DFT results

r2SCAN meta-GGA gives NbSSe (space group P3m1, No. 156) (remark: doubtful) an electronic density of states near the Fermi level (within about 0.4 eV) of 0.666 states/eV per atom.

optB88-vdW gives Ni3B (space group Pnma, No. 62) (under an applied pressure of 12 GPa) an electronic density of states near the Fermi level (within about 0.4 eV) of 0.857 states/eV per atom.